At the HSE level, ScPd2Au (P4/mmm, No. 123) shows a calculated band-gap energy of 0.00 eV.
According to r²SCAN, Au3In (Pmmn, No. 59) (-1.5% biaxial strain in the (001) plane) has a maximum distance from In to its first-shell neighbors of 3.057 Å and a lattice strain perpendicular to the (001) planes of 2.125 %.